First-principles data

Compound; Theory; Remark; 0 K thermochemical threshold energy [eV]
gas-phase dissociative electron attachment e⁻ + ZnMe(CH2tBu) → ZnMe + CH2tBu⁻; PBE0-D3(BJ)//ωB97X-D3(BJ); not checked against measurements; 2.92
loss of H⁻ from MoH(CO)2 on gas-phase electron attachment to leave neutral Mo(CO)2; CCSD(T)//ωB97X-D3(BJ); "not checked against measurements; some of this molecule's thresholds have a large triples correction; a ground state's spin is unsure"; 2.10
gas-phase ion-pair dissociation e⁻ + Si3H8 → SiH(SiH3)2⁺ + H⁻ + e⁻; B2GP-PLYP-D3(BJ)//ωB97X-D3(BJ); not checked against measurements; 10.37
gas-phase dissociative ionization e⁻ + Mo(allyl)3 → Mo(allyl)2 + allyl⁺ + 2 e⁻; ωB97M-V//ωB97X-D3(BJ); "not checked against measurements; a ground state's spin is unsure"; 10.70
EI fragmentation of gaseous Ni(O2CH) to Ni⁺ (Ni(O2CH) + e⁻ → Ni⁺ + O2CH + 2e⁻); CCSD(T)//ωB97X-D3(BJ); not checked against measurements; 12.00
dissociative ionization of gaseous Al(GeH3)Cl2 to AlCl2⁺ + GeH3 + 2e⁻ by electron impact; ωB97M-V//ωB97X-D3(BJ); not checked against measurements; 10.70
gas-phase reaction e + TeO2F → TeO2 + F⁺ + 2e; CCSD(T)//ωB97X-D3(BJ); not checked against measurements; 19.66
gas-phase dissociative ionization e⁻ + SnMe2(vinyl) → SnMe(vinyl) + CH3⁺ + 2 e⁻; r²SCAN-D4//ωB97X-D3(BJ); not checked against measurements; 11.70